First-principles data

According to DFT-r2SCAN, orthorhombic Hf₃NbGa₂ (space group Cmmm) has a C44 of 67.5 GPa, a C55 of 92.3 GPa and a C66 of 52.9 GPa. At the r²SCAN+U level, triclinic CuAm₂(SO₄)₂(TeO₃)₂ (space group P-1) shows a n(O 2p) per atom summed over filled states of 4.9 and a mean energy of the filled oxygen 2p states measured from the valence band edge of -4.31 eV. According to r²SCAN+rVV10, Cs2HgU3S8 (space group Cm) has a density of electronic states at εF of 0.14 per eV per atom. According to DFT-r2SCAN, hexagonal LaNi₃Pt₂ (space group P6/mmm) has a ħω_p (intraband, unscreened) of 4.30 eV, a minimum unscreened plasma energy over polarizations of 3.68 eV, a −Re(ε)/Im(ε) at a wavelength of 633 nm of 0.27, a total solar absorptance of an opaque surface of 37 %, a visible transmittance T_vis at a film thickness of 10 nm of 21 % and a spectral width of the hyperbolic regime of 0.00 eV. At the DFT-HSE06 level, monoclinic Sr₃CuIrO₆ (space group C2/c) shows a theoretical bandgap of 1.62 eV. According to DFT-r2SCAN, tetragonal Fe₂Ni₉Al (space group P4/mmm) has a formation energy per atom of -0.23 eV per atom. According to DFT-r2SCAN, hexagonal Sc₃Ru₃AsP₂ (space group P-62m) has a mean Bader charge on scandium atoms of 1.61 e, a mean Bader charge on ruthenium atoms of -0.55 e, a mean Bader charge on arsenic atoms of -0.48 e and a mean Bader charge on phosphorus atoms of -1.35 e. According to DFT-HSE06, Ba3PdBi2 (space group Pnma) has a theoretical min. direct gap of 0.64 eV, a theoretical Eg (with SOC) of 0.42 eV and a theoretical minimum direct band gap with spin-orbit coupling of 0.42 eV.